r²SCAN+rVV10 with HSE06 band edges predicts that P63/mmc Ti3AlC2(0001) on Pmc21 ScAlN2(010) [wurtzite (10-10)] (remark: this method failed a lab check: a barrier's change between two metals on one substrate) has a Schottky barrier Φn of 1.40 eV and a Schottky barrier Φp of 2.81 eV.
r²SCAN with hybrid band edges gives a-Sc₀.₅Ti₀.₅O₁.₂₇N₀.₃₂ in contact with monolayer WS₂ (remark: a learned potential made the glass; this method failed its lab check) a conduction band offset (barrier for electrons) of 0.72 eV and a valence band offset (barrier for holes) of 1.196 eV.